First-principles data

amorphous form of InGaZnO4, O atom (bonded to 1 In, 1 Ga and 2 Zn; 3.01 Å from the defect) at an O vacancy holding one H (charge -1; as H on metal; the missing O was bonded to 3 In; nearest metals In at 1.9 Å, In at 2.0 Å, In at 2.2 Å, Zn at 3.0 Å and In at 3.1 Å) by DFT (r2SCAN) (remark: such values missed their lab check; a learned potential made the glass; it may ionize in a larger cell; metals trap two of the electrons, and in HSE06 such forms are almost never as stable as charge +1) -> ¹⁷O QCC (C_Q) -2.17 MHz, asymmetry parameter of the nuclear quadrupole interaction 0.22